With LAK on r2SCAN geometries, we obtain for an O atom (bonded to 1 In and 2 Ga; 1.62 Å from the defect) at an O vacancy holding two H (charge +2; as one H on metal and a hydroxyl; the missing O was bonded to 3 Ga; nearest metals Ga at 1.8 Å, Ga at 2.1 Å, Ga at 2.1 Å, Ga at 3.1 Å and Ga at 3.6 Å) in non-crystalline In-Ga oxide of metal composition In:Ga = 1:5 (remark: such values missed their lab check; a learned potential made the glass) a ¹⁷O NMR quadrupolar coupling parameter C_Q of 3.78 MHz.